formula & case & functional & remark & result \\
\hline
SiO$_{2}$/Si(001) interface & added Br atom (bonded to 1 Si at 2.22 Å; 0.8 Å into the amorphous SiO2 from the interface) at a Si dangling bond (backed by three Si, a model of the Pb1 centre) with added Br (charge 0; at the interface) in a stack & HSE06 ΔSCF & atoms' shifts narrowly missed their lab check; one small model of the interface & core-level Br 3d5/2 binding energy (from the valence band maximum of Si, calibrated to one measured line) 68.58 eV \\
distorted cubic TaN(100) without adsorbates & Br atom (bonded to Ta of the surface; one of 2 alike) of reacted Br2 (split into 2 × Br (on Ta)), at a coverage of 0.65/nm² & PBEsol ΔSCF on r2SCAN+rVV10 geometries & its lab check passed, but had no case like this; the thin slab distorts; the surface is metastable, as it has a lower form; the slab is probably too thin, so it may be 0.4 eV off; other products may be lower & core-level Br 3d5/2 binding energy (from the Fermi level, calibrated to one measured line) 68.68 eV \\
α-cristobalite SiO2(101) with 4.9 single silanols per nm² & Br atom (in Br2Sb; bonded to Sb; one of 2 alike) of the adsorbed product of the step O-H* + SbBr3 → O-SbBr2* + HBr, coverage 0.61 per nm² & PBEsol ΔSCF on r2SCAN+rVV10 geometries & its lab check passed, but had no case like this; the product may have lower forms; less sure, as electrons probably drifted into a level that the hole pulls down & core-level Br 3d5/2 binding energy (from the vacuum level of the adsorbate-free surface, calibrated to one measured line) 74.91 eV \\
pristine CoSi$_{2}$(111) terminated by a complete Si–Co–Si triple layer & Br atom (bonded to Ti; one of 2 alike) of intact adsorbed TiBr4, at a coverage of 0.91/nm² & RPBE ΔSCF on r2SCAN+rVV10 geometries & its lab check passed, but had no case like this; partly dissociated, with a bond stretched by over 18%; at best metastable, as a reacted form is lower & core-level Br 3d5/2 binding energy (from the Fermi level, calibrated to one measured line) 68.63 eV \\
clean W(110) & Br atom (bonded to 3 W of the surface; one of 2 alike) of reacted TiBr4 (split into Br2Ti (on W) and 2 × Br (on W)), at a coverage of 0.88/nm² & RPBE ΔSCF on r2SCAN+rVV10 geometries & its lab check passed, but had no case like this; other products may be lower & core-level Br 3d5/2 binding energy (from the Fermi level, calibrated to one measured line) 69.98 eV \\